Computed values

compound	space group	case	method	result
NbWB₂	Pmc2₁	-	r2SCAN+SOC	D(E) averaged from about 0.2 eV below to about 0.2 eV above EF 0.348 states/eV per atom
MoTi3C2Si2	Pmm2	-	HSE	D(E) averaged from about 0.2 eV below to about 0.2 eV above EF 0.340 states/eV per atom
SrCaPt₂Ge₆	Amm2	lattice fixed to that of BaSrPt₂Ge₆	PBEsol+U+SOC	D(E) averaged from about 0.2 eV below to about 0.2 eV above EF 0.317 states/eV per atom
HfCdGa2	P4/mmm	-	optB88-vdW	D(E) averaged from about 0.2 eV below to about 0.2 eV above EF 0.333 states/eV per atom; avg. Fermi velocity vF 7.330 10⁵ m/s
Co₄Rh	I4/m	+2% equibiaxial strain in (001), other strain components zero	r²SCAN	D(E) averaged from about 0.2 eV below to about 0.2 eV above EF 0.760 states/eV per atom; spin polarization around the Fermi energy -62.67 %; largest local spin magnetic moment μ_spin 2.042 μ_B; strain energy per atom 12.09 meV atom⁻¹; average of the two in-plane principal stresses (tension taken as positive) 8.074 GPa
HfSnS₂Te₂	P3m1	+3% [112̄0] uniaxial strain	MS-B86bl	D(E) averaged from about 0.2 eV below to about 0.2 eV above EF 0.184 states/eV per atom
WAs₂	C2/m	+1.2% biaxial strain parallel to (010)	HSE	D(E) averaged from about 0.2 eV below to about 0.2 eV above EF 0.228 states/eV per atom; strain energy per atom 5.715 meV atom⁻¹; average of the two in-plane principal stresses (tension taken as positive) 4.571 GPa
V₆CN₂	P312	lattice fixed to that of Ta₆CN₂	r²SCAN	D(E) averaged from about 0.2 eV below to about 0.2 eV above EF 0.758 states/eV per atom
Mg₂Pd₃As	R3̄m	-	MS-PBEl	D(E) averaged from about 0.2 eV below to about 0.2 eV above EF 0.485 states/eV per atom
V₂CGe MAX phase	-	+3.38% shear, axes [11̄00] and [112̄0]	GGA-PBEsol	D(E) averaged from about 0.2 eV below to about 0.2 eV above EF 0.646 states/eV per atom; strain energy per atom 4.076 meV atom⁻¹; shear component of the stress tensor 3.277 GPa
HfRhPt	Imm2	on the lattice of TaRhPt	GGA-PBEsol	D(E) averaged from about 0.2 eV below to about 0.2 eV above EF 0.830 states/eV per atom; avg. Fermi velocity vF 3.493 10⁵ m/s; intraband plasma frequency ωp (isotropic average) 4.969 eV; orientation-averaged ρλ product 10.30 10⁻¹⁶ Ω m²
HfNb₃Zn₄	I4/mmm	-	vdW-DF-cx	D(E) averaged from about 0.2 eV below to about 0.2 eV above EF 0.592 states/eV per atom
Li₅Pt	P4/mmm	-	WC	D(E) averaged from about 0.2 eV below to about 0.2 eV above EF 0.353 states/eV per atom; GH 13.34 GPa; Young's modulus (Voigt–Reuss–Hill average) 34.04 GPa; elastic constant C11 39.19 GPa; elastic constant C12 29.75 GPa; elastic constant C13 19.13 GPa
ZrAuGa₂	P4/mmm	at 1.5 GPa	WC	D(E) averaged from about 0.2 eV below to about 0.2 eV above EF 0.365 states/eV per atom; avg. Fermi velocity vF 6.369 10⁵ m/s
Ni3N	P6322	-	HSE	D(E) averaged from about 0.2 eV below to about 0.2 eV above EF 0.329 states/eV per atom
RhNi₂Co₃	P4/mmm	-	OFR2	D(E) averaged from about 0.2 eV below to about 0.2 eV above EF 1.174 states/eV per atom; spin polarization around the Fermi energy -61.32 %; largest local spin magnetic moment μ_spin 1.811 μ_B